tetragonal AgAlS$_2$(101) covered by hexagonal Zr$_3$Al$_3$C$_5$(0001) by r2SCAN+rVV10 (remark: this method failed a lab check: work of separation) => work of interfacial separation 1.80 J m-2
Fe3Lu on amorphous SiO2 by DFT (r2SCAN) (remark: a learned potential made the glass) => EWF 3.499 eV, vacuum work function of the electrode cleaved from the insulator 3.023 eV, unrelaxed work of separation 2.851 J m-2
orthorhombic Nb$_2$B$_3$(010) covered by ζ-Fe2N-type W$_2$C(010) by r2SCAN+rVV10 => work of interfacial separation 4.75 J m-2, shortest distance across the interface 2.19 Å, ΔΦ (W$_2$C relative to Nb$_2$B$_3$) 0.28 eV
Ni$_3$Si–6H-SiC(0001) interface by DFT (r2SCAN) => interface energy 1.58 J m-2
P-4m2 InGaP2(112) [zincblende (110)] on P-4m2 AlGaAs2(112) [zincblende (110)], fit 2 by r2SCAN+rVV10 with dielectric-dependent hybrid r2SCAN band edges (remark: not checked against measurements) => ΔE$_v$ (InGaP$_2$ relative to AlGaAs$_2$) -0.09 eV, ΔE$_c$ (InGaP$_2$ relative to AlGaAs$_2$) -0.05 eV
SnS$_2$ monolayer covered by cubic ZrO$_2$(111) by r2SCAN+rVV10 (remark: it rests on a soft mode; this method missed its lab check) => film k-value (static, out-of-plane) 37.4
hexagonal WS$_2$(0001) covered by cubic PtP$_2$(110) by r2SCAN+rVV10 with HSE06 band edges => ΔE$_v$ (PtP$_2$ relative to WS$_2$) -0.29 eV, ΔE$_c$ (PtP$_2$ relative to WS$_2$) -0.03 eV
vertical MoTeSe/Mo$_{0.25}$W$_{0.75}$S$_2$ heterostructure of monolayers by r2SCAN+rVV10 => areal binding energy 17.59 meV/Å², interfacial distance 3.469 Å, dipole-induced potential step at the interface 0.018 eV
amorphous B$_{0.6}$Hf$_{0.4}$O$_{1.7}$/GaN interface by DFT (r2SCAN) (remark: a learned potential made the glass) => density of the insulating layer 4.866 g/cm³, optical permittivity of the dielectric 2.815
junction between InAlP (75% In) and In$_{0.625}$Ga$_{0.375}$As$_{0.1875}$P$_{0.8125}$, (001) orientation, at the in-plane lattice constant of AlP$_{0.5625}$Sb$_{0.4375}$ by HSE06+SOC => ΔE$_c$ (In$_{0.625}$Ga$_{0.375}$As$_{0.1875}$P$_{0.8125}$ relative to In$_{0.75}$Al$_{0.25}$P) -0.290 eV, ΔE$_v$ (In$_{0.75}$Al$_{0.25}$P relative to In$_{0.625}$Ga$_{0.375}$As$_{0.1875}$P$_{0.8125}$) -0.246 eV, theoretical E$_g$(In$_{0.75}$Al$_{0.25}$P) 1.967 eV, theoretical E$_g$(In$_{0.625}$Ga$_{0.375}$As$_{0.1875}$P$_{0.8125}$) 1.431 eV
amorphous Ga$_{0.6}$Zr$_{0.4}$O$_{1.24}$N$_{0.31}$/Si interface by r2SCAN with hybrid band edges (remark: a learned potential made the glass; this method failed its lab check) => ΔE$_c$ (barrier for electrons) 0.492 eV, ΔE$_v$ (barrier for holes) 2.775 eV
Pm-3m PrCd(100) on P4/nmm SrTiN2(001) by r2SCAN+rVV10 (remark: this method failed a lab check: work of separation) => work of interfacial separation 1.76 J m-2